Calculated properties

| Formula | Space group | Theory | Volume [Å^3/atom] |
|---|---|---|---|
| MgB2O4 | P21 | r2SCAN0 | 8 |
| Ca4Mn4ScO11 | P1 | r2SCAN+U | 12 |